First-principles data

| compound | symmetry | system | theory | remark | result |
|---|---|---|---|---|---|
| elementary step NH3(ads) + Cl(ads) → NH2(ads) + HCl(ads) on the Al-terminated (110) surface of Al3Ti | - | - | optB88-vdW//rev-vdW-DF2 | the same calculation in rev-vdW-DF2 missed its lab check; a lower minimum lies just before the saddle | activation barrier from the separately adsorbed reactants 1.38 eV |
| amorphous In-Ga-Zn-O (In:Ga:Zn = 1:3:2) | - | O atom (bonded to 2 Ga and 1 Zn; 2.87 Å from the defect) at an O vacancy holding one H (charge +1; as H on metal; the missing O was bonded to 1 In, 1 Ga and 2 Zn; nearest metals Ga at 1.7 Å, Zn at 2.1 Å, Zn at 2.3 Å, In at 2.8 Å and Ga at 3.5 Å) | r²SCAN | such values missed their lab check; a learned potential made the glass | quadrupole coupling C_Q of ¹⁷O 4.10 MHz; field-gradient asymmetry η 0.22 |
| fluorinated β-Ga2O3(010) with 11.6 F/nm² | - | ligand transfer F* + SiCl4 → Cl* + SiFCl3, which hands Cl to a top Ga atom (originally bonded to 3 F and 2 O; already with 2 Cl in place of as many F), lateral cell area of 1.37 nm² | transition-state theory on r²SCAN+rVV10 | this method missed its lab check on barriers; the surface is metastable, as it has a lower form | log10 of the rate of crossing the barrier in s⁻¹ (from the gas at 1 Torr, per free site, 150 °C) -18.1; log10 of the rate of crossing the barrier in s⁻¹ (from the gas at 1 Torr, per free site, 250 °C) -14.4; log10 of the rate of crossing the barrier in s⁻¹ (from the gas at 1 Torr, per free site, 350 °C) -11.9; log10 of the rate constant of crossing the barrier in s⁻¹ (from the adsorbed state, 150 °C) -14.1; log10 of the rate constant of crossing the barrier in s⁻¹ (from the adsorbed state, 250 °C) -9.0; log10 of the rate constant of crossing the barrier in s⁻¹ (from the adsorbed state, 350 °C) -5.6 |
| reaction MoCp(CO)2* → Mo(CO)2* + (Cp)* on Mo(110) precovered with 11.4 O per nm² | - | simulation cell of 1.75 nm² in the surface plane | r²SCAN+rVV10//rev-vdW-DF2 | the same calculation in rev-vdW-DF2 missed its lab check on clean surfaces' barriers; the layer has a lower arrangement that the search missed; the barrier may be far too high, as the path may not begin at the reactant's lowest pose | activation barrier from the adsorbed reactant 4.32 eV |
| amorphous InZnO_x (In/Zn = 2/1) | - | O atom (bonded to 1 In and 3 Zn; 3.61 Å from the defect) at interstitial H (charge -1; as a hydroxyl; nearest metals Zn at 2.5 Å, Zn at 2.6 Å, In at 2.6 Å, In at 2.6 Å and In at 2.8 Å) | HSE06 on r²SCAN geometries | such values missed their lab check; a learned potential made the glass; it may ionize in a larger cell; metals trap two of the electrons, and in HSE06 such forms are almost never as stable as charge +1; includes a lasting rearrangement of the glass; the sign means little, as η is near 1 | quadrupole coupling C_Q of ¹⁷O -1.85 MHz |
| wurtzite-type AlN with strontium substituted on 12.5% and silicon on 12.5% of the cation sites | - | zero external stress, random alloy modelled by one Al36Sr6Si6N48 SQS, no domain walls | PBEsol | not checked against measurements | piezoelectric constant e33 1.16 C/m²; piezoelectric constant e31 -0.45 C/m²; piezoelectric constant e15 -0.39 C/m²; piezoelectric constant e31,f of a clamped film -0.83 C/m² |
| tetragonal LaSi2 (lanthanum disilicide) | #141 | stoichiometric composition | r²SCAN + transition-state theory with r²SCAN vibrations | this method missed its lab check on diffusion in compounds; leaves out a mechanism that could be faster; a lower path may exist | Arrhenius activation energy at 300 °C of the net-transport (not tracer) diffusivity of whole formula units (in the basal plane) 3.35 eV; log10 of the net-transport (not tracer) diffusivity of whole formula units in cm²/s at 100 °C (in the basal plane) -45.9; log10 of the net-transport (not tracer) diffusivity of whole formula units in cm²/s at 300 °C (in the basal plane) -30.1; log10 of the net-transport (not tracer) diffusivity of whole formula units in cm²/s at 400 °C (in the basal plane) -25.8; prefactor of the net-transport (not tracer) diffusivity of whole formula units (in the basal plane) 0.2 cm²/s; activation volume of the net-transport (not tracer) diffusivity of whole formula units (in the basal plane) 1.87 atomic volumes |
| ferroelectric orthorhombic (Pca2_1) HfO2 with 1.56% uncompensated oxygen vacancies (per O site) | - | (111)-oriented layer strained 0% along both in-plane axes, Hf32O63 cell | LDA | not checked against measurements | lattice constant a 5.179 Å; lattice constant b 4.976 Å; lattice constant c 4.988 Å |
| dissociative attachment (e + B(SH) → SH⁻ + B, gas phase) | - | - | CCSD(T)//ωB97X-D3(BJ) | not checked against measurements | thermochemical threshold energy at 0 K 1.82 eV |
| H interstitial in 3:2:1 (In:Ga:Zn) amorphous In-Ga-Zn oxide | - | - | DD-PBE0 | a learned potential made the glass; not checked against measurements; some of its traps are shallow in r2SCAN, and may ionise in a larger cell | standard deviation over samples of the transition level (+1/-1, between each charge's most stable site) 0.17 eV |
| Ga substituting for one Ru atom at a depth of 4.2 Å in Ru(0001) | - | - | BEEF-vdW on rescaled rev-vdW-DF2 geometries | the same calculation in rev-vdW-DF2 missed its lab check on pure metals | substitution energy (Ga taken from gaseous GaH3 minus 3/2 H2, Ru returned to solid Ru) -1.42 eV |
| alpha-cristobalite SiO2 (101) surface carrying 4.9 × 10¹⁴ single silanols/cm² | - | band of the bend of OH bonded to Si (2 modes per cell) at the reacting site after the step O-H* + Si(nPr)Cl3 → O-Si(nPr)Cl2* + HCl, lateral cell size 1.6 nm² | r²SCAN+rVV10 | such values missed their lab check in r2SCAN+rVV10; the product may have lower forms; less sure, as it couples to atoms that were held | harmonic wavenumber of the band's lowest mode 843 cm-1; harmonic wavenumber of the band's highest mode 860 cm-1 |
| gaseous SiCl3(OtBu) | - | name: (tert-butoxy)trichlorosilane | PBE0-D3(BJ)//ωB97X-D3(BJ) | not checked against measurements | vertical ionization energy 10.36 eV; adiabatic ionization energy 9.72 eV; adiabatic electron affinity 0.36 eV; anion vertical detachment energy 2.57 eV |
| orthorhombic NiSi (nickel monosilicide) | #62 | freestanding 1.84-nm-thick (010)-oriented thin film, 11 atomic layers thick, [100] transport at 300 K, states projected onto atom-centered spheres | r²SCAN | - | share of the ballistic conductance (layer 1 from the top, Ni/Si) 12.0 %; share of the ballistic conductance (layer 2 from the top, Ni/Si) 8.7 %; share of the ballistic conductance (layer 3 from the top, Ni/Si) 8.1 %; share of the ballistic conductance (layer 4 from the top, Ni/Si) 8.3 %; share of the ballistic conductance (layer 5 from the top, Ni/Si) 8.6 %; share of the ballistic conductance (layer 6 from the top, Ni/Si) 8.4 % |
| gaseous AlCp | - | 10 Pa in a N2 background of 100 Pa | unimolecular rate theory on CCSD(T)//PBE0-D3(BJ) | the same calculation in ωB97M-V missed its lab check on main-group rates | log10 of an upper bound on the total one-step unimolecular decomposition rate in s⁻¹ (100 °C) -36.0; log10 of an upper bound on the total one-step unimolecular decomposition rate in s⁻¹ (200 °C) -24.6; log10 of an upper bound on the total one-step unimolecular decomposition rate in s⁻¹ (300 °C) -17.2; log10 of an upper bound on the total one-step unimolecular decomposition rate in s⁻¹ (400 °C) -12.0; temperature at which an upper bound on the total one-step unimolecular decomposition rate reaches 0.01 s⁻¹ 740 °C |
| diamond cubic elemental silicon | - | substitutional zinc impurity complexed with a substitutional arsenic impurity, charge +1, spin 1, about C3v symmetry, nucleus: As with 3 Si at 2.39 Å and 1 Zn at 2.44 Å, part of the defect, 2.44 Å from the atom with the most spin | r²SCAN on HSE06 geometries | the ground state is unsure; probably depends on the cell's size | quadrupole coupling eQVzz/h of ⁷⁵As -103 MHz; net spin on the atom (in its Voronoi cell) 0.009 electrons |
| one adsorbed W atom on an Re(0001) substrate | - | - | PBEsol | the same calculation in r2SCAN+rVV10 missed its lab check on barriers | hopping diffusion barrier in the easiest direction 0.378 eV |
| rutile TiO2/ZrO2 (001) superlattice | - | 3 and 3 cation planes in turn, stress-free, space group Amm2 | r²SCAN+rVV10 | not checked against measurements | effective coordination number of Zr 6; largest displacement of Zr from its ideal site 0.10 Å; largest displacement of O from its ideal site 0.14 Å |
| hexagonal Zr2NiAs2 | #194 | r2SCAN-optimized geometry | r²SCAN + SOC | - | mean Fermi velocity 4.88 ×10⁵ m/s |
| bare W(110) | - | reaction [S]* + SiH(NMe2)3 → NMe2* + [S]SiH(NMe2)2* (SiH(NMe2)3 = tris(dimethylamino)silane) at a full inhibitor layer of butanethiol (bound by BuSH → C4H9* + S* + ½ H2; 2.7 per nm²), 1.48 nm² cell | r²SCAN+rVV10 | not checked against measurements; the separated products may be too high | reaction energy (from the separated reactants to the separated products) 4.01 eV |
| surface reaction CH2CO(ads) + O(ads) → CHCO(ads) + OH(ads) on Ni(111) | - | - | rev-vdW-DF2 | this method missed its lab check | activation barrier from the separately adsorbed reactants 1.04 eV |
| AlN(0001) with every outermost Al atom capped, 75% by NH2 and 25% by NH3 | - | full inhibitor layer of butylphosphonic acid (bound by BuPO3H2 → PC4H10O3* + H*), 4.0 molecules per nm² in a 1.00 nm² surface cell | HSE06-D3(BJ)//r²SCAN+rVV10 | r2SCAN+rVV10 missed its lab check on layers' densities and losses; the polar slab has an unscreened field; this layer may not form | mean reaction energy per molecule -1.67 eV; reaction energy of putting back the most weakly held molecule -2.02 eV |
| solid Ir(C15H23Si2)(cod) (C15H23Si2 has SMILES C[Si](C)(C)c1cc([Si](C)(C)C)[c-]2ccccc12) | - | P21/c molecular solid, 4 f.u. in each primitive cell, hypothetical packing borrowed from the analogous cobalt compound | PBE0-D4//rev-vdW-DF2 | the same calculation in rev-vdW-DF2 missed its lab check on differences between like compounds | static sublimation energy (no vibrations) 121.1 kJ/mol; sublimation enthalpy at 298 K (estimated as the static energy minus 2RT) 116.1 kJ/mol; D4 dispersion part of the static sublimation energy 150.0 kJ/mol |
| wurtzite AlN with B on 8.33% of the cation sites | - | (0001) film at +2% biaxial strain, one quasi-random Al44B4N48 cell | r²SCAN+rVV10 | - | density 3.216 g/cm³; effective polar phonon frequency (perpendicular to c) 630 cm-1; effective polar phonon frequency (along c) 599 cm-1 |